{"compound": "NbHfPt₂Te₈", "space_group": "C2/m", "method": "rVV10", "lowest ω_opt(Γ) (< 0 if imaginary) [cm-1]": 25.66}